Calculated properties

Crystal, System, Theory, Remark, ⟨σ_ion v⟩ for Maxwellian electrons at kT_e = 2 eV [m³/s], ⟨σ_ion v⟩ for Maxwellian electrons at kT_e = 3 eV [m³/s], ⟨σ_ion v⟩ for Maxwellian electrons at kT_e = 5 eV [m³/s], ⟨σ_ion v⟩ for Maxwellian electrons at kT_e = 10 eV [m³/s]
gaseous SnFI3, name: fluorotriiodotin, binary-encounter-Bethe (BEB) theory on G0W0 levels//ωB97X-D3(BJ), not checked against measurements, 8.1e-16, 6.3e-15, 3.7e-14, 1.7e-13
gaseous SiH2(NMe2)2, name: bis(dimethylamino)silane, binary-encounter-Bethe (BEB) theory on G0W0 levels//ωB97X-D3(BJ), not checked against measurements, 6.5e-16, 4.7e-15, 2.9e-14, 1.5e-13